r2SCAN meta-GGA predicts that ruthenium-99 Mössbauer spectra of Hf6RuIr5 (#10) has a Ru isomer shift relative to Ru metal of -0.17 mm/s, a Ru quadrupole interaction eQV_zz of 0.38 mm/s, an electric field gradient (EFG) Vzz at ruthenium nuclei of 4.92 ×10²¹ V/m² and an EFG asymmetry (Ru) of 0.42.